At the MACE-MPA-0 (machine-learned potential) level, CuGa$_3$P$_2$Te$_2$ [P$\bar{4}$m2, #115] (remark: without LO-TO splitting) shows an ω$_{max}$(Γ) of 331 cm-1. At the r2SCAN+D3(BJ) level, Li$_2$SiS$_3$ [Cmc2$_1$, #36] (under 4 GPa) (remark: without LO-TO splitting) shows an ω$_{max}$(Γ) of 623 cm-1. At the DFT (r2SCAN) level, the Ba-Au compound BaAu$_2$ [P6/mmm, #191] (remark: without LO-TO splitting) shows an ω$_{max}$(Γ) of 106 cm-1. At the DFT (PBEsol) level, Ba$_2$TiSnO$_6$ (barium titanium tin oxide) [Fm$\bar{3}$m, #225] (under 3 GPa) (remark: without LO-TO splitting) shows an ω$_{max}$(Γ) of 772 cm-1. According to r2SCAN+D3(BJ), SeTe$_2$ [P1, #1] (remark: doubtful: the cells may differ in a second way, such as a distortion that only some of them made, so their differences needn't come from the stated change; without LO-TO splitting) has an ω$_{max}$(Γ) of 178 cm-1. According to PET-OMAD-S (machine-learned potential), BaAg$_2$P$_2$ (barium silver phosphide) [I4/mmm, #139] (remark: without LO-TO splitting) has an ω$_{max}$(Γ) of 362 cm-1. According to vdW-DF-C09, AlTe (aluminum telluride) [Fm$\bar{3}$m, #225] (+1.5% [001] uniaxial strain) (remark: without LO-TO splitting) has an ω$_{max}$(Γ) of 149 cm-1. According to DFT (PBEsol), the Hf-Fe-Ga compound HfFeGa$_5$ [P4/mmm, #123] (-3.6% [100] uniaxial strain) (remark: without LO-TO splitting) has an ω$_{max}$(Γ) of 333 cm-1. According to PET-OMat-S (machine-learned potential), CoPSe [P213] (on the lattice of RhPSe) (remark: without LO-TO splitting) has an ω$_{max}$(Γ) of 342 cm-1. According to SevenNet-l3i5 (machine-learned potential), LaAuSe2 [Pnnm] (remark: without LO-TO splitting) has an ω$_{max}$(Γ) of 227 cm-1. At the MACE-MPA-0 (machine-learned potential) level, C15 TiCr$_2$ ((001) in-plane biaxial strain of +3%, no out-of-plane cell relaxation) (remark: without LO-TO splitting) shows an ω$_{max}$(Γ) of 329 cm-1. According to DFT (r2SCAN), TeSe$_3$O [P1, #1] (biaxially strained by +2% in the (010) plane) (remark: without LO-TO splitting) has an ω$_{max}$(Γ) of 699 cm-1. According to hybrid DFT (HSE06), the Cd-Nb-Ni compound CdNbNi$_2$ [P4/mmm, #123] (lattice fixed to that of CdNbPt$_2$) (remark: without LO-TO splitting) has an ω$_{max}$(Γ) of 199 cm-1. At the PET-OMat-S+D3(BJ) (machine-learned potential) level, MgCd$_2$Hg$_2$Te$_5$ (magnesium cadmium mercury telluride) [R3m, #160] (biaxially strained by +2% in the (0001) plane) (remark: without LO-TO splitting) shows an ω$_{max}$(Γ) of 254 cm-1. According to PET-OMAD-S (machine-learned potential), CaCuPtSi$_2$ (calcium copper platinum silicide) [I$\bar{4}$m2, #119] (biaxially strained by +2.4% in the (001) plane) (remark: without LO-TO splitting) has an ω$_{max}$(Γ) of 401 cm-1. At the DFT (PBEsol) level, NaRa2O6Br [Fm-3m] (on the lattice of NaRa2O6I) (remark: without LO-TO splitting) shows an ω$_{max}$(Γ) of 605 cm-1. According to DFT (PBEsol), BaMg2AgZn [I4mm] (remark: without LO-TO splitting) has an ω$_{max}$(Γ) of 223 cm-1. At the DFT (PBEsol) level, Rb$_2$NaInI$_4$ (rubidium sodium indium iodide) [P2/m, #10] (remark: without LO-TO splitting) shows an ω$_{max}$(Γ) of 115 cm-1. At the DFT (PBEsol) level, CdHg$_4$S$_4$Se [R3m, #160] (remark: without LO-TO splitting) shows an ω$_{max}$(Γ) of 283 cm-1. At the DFT (PBEsol) level, the Ta-Fe-In compound TaFe$_2$In [Fm$\bar{3}$m, #225] (remark: without LO-TO splitting) shows an ω$_{max}$(Γ) of 267 cm-1. According to DFT (r2SCAN), Ga$_3$AlN$_2$P$_2$ [Cm, #8] (+0.75% [010] uniaxial strain) (remark: without LO-TO splitting) has an ω$_{max}$(Γ) of 572 cm-1. At the PET-OMat-S (machine-learned potential) level, TiZnBi [I4/mmm] (+3.6% shear strain between [110] and [001]) (remark: without LO-TO splitting) shows an ω$_{max}$(Γ) of 236 cm-1. At the SG4 level, LiCuTe (lithium copper telluride) [F$\bar{4}$3m, #216] (remark: without LO-TO splitting) shows an ω$_{max}$(Γ) of 321 cm-1. At the PET-OMAD-S (machine-learned potential) level, the Ca-Al compound CaAl$_3$ [Fm$\bar{3}$m, #225] (remark: without LO-TO splitting) shows an ω$_{max}$(Γ) of 280 cm-1. At the DFT (r2SCAN) level, ScHfTaO6 [P42nm] (+3% uniaxial strain along [100]) (remark: without LO-TO splitting) shows an ω$_{max}$(Γ) of 825 cm-1. At the DFT (r2SCAN) level, Pd10ZnCd [C2/m] (remark: without LO-TO splitting) shows an ω$_{max}$(Γ) of 218 cm-1. At the DFT (r2SCAN) level, the Fe-Co-Al-Sn compound Fe$_8$Co$_2$AlSn [I4/mmm, #139] (remark: without LO-TO splitting) shows an ω$_{max}$(Γ) of 322 cm-1. At the MACE-MPA-0 (machine-learned potential) level, Pb2GeSe2Te [P3m1] (on the lattice of Pb2SnSe2Te) (remark: without LO-TO splitting) shows an ω$_{max}$(Γ) of 169 cm-1. At the DFT (r2SCAN) level, Ba$_2$CaNbO$_6$ (barium calcium niobium oxide) [C2/m, #12] (remark: without LO-TO splitting) shows an ω$_{max}$(Γ) of 753 cm-1. According to DFT (r2SCAN), the Sc-Zr-Co-Zn compound ScZrCoZn [P4mm, #99] (applied [001]–[100] shear of +3%) (remark: without LO-TO splitting) has an ω$_{max}$(Γ) of 247 cm-1. According to GFN1-xTB (tight binding), B$_5$N$_3$PAs [Imm2, #44] (remark: without LO-TO splitting) has an ω$_{max}$(Γ) of 984 cm-1. According to PET-MAD-S 1.6 (machine-learned potential), CuTlTe$_2$ (copper thallium telluride) [I$\bar{4}$2d, #122] ((001) in-plane biaxial strain of -1.5%, no out-of-plane cell relaxation) (remark: without LO-TO splitting) has an ω$_{max}$(Γ) of 192 cm-1.